DFT results

According to r²SCAN+rVV10, Ta₂Si(101) on PdP₂O₆(010), coincidence cell 2 has a shortest distance across of 2.01 Å. According to r²SCAN+rVV10, hexagonal Si₃N₄(101̄0) on AlInP₂(100) [zincblende (110)] has a work of separation of 1.94 J/m², a shortest distance across of 1.76 Å and an interface dipole of 1.51 eV.